Calculated properties

Task: estimate the harmonic transition-state theory on r2SCAN+rVV10//rev-vdW-DF2 result for the reaction MoO2I2* + AlH2* → AlH2I* + MoO2I* on Mo(110) (remark: the same calculation in rev-vdW-DF2 missed its lab check on barriers; a bond is so stretched that an adsorbate may be little more than its pieces; no saddle, and the path may rise further).
Answer: lg(k_rev/s⁻¹) at 300 °C, site-normalised, unit coverages 0.5

Q: What does harmonic transition-state theory on rev-vdW-DF2 give for scission of surface-bound Zn(C2H5)Cl into surface-bound ZnCl and C2H5 on Ru(0001) (remark: this method missed its lab check on barriers; only an estimate, as no saddle converged; a reactant or product has no intact minimum)?
A: The lg(k_rev/s⁻¹) at 300 °C, site-normalised, unit coverages is -4.6.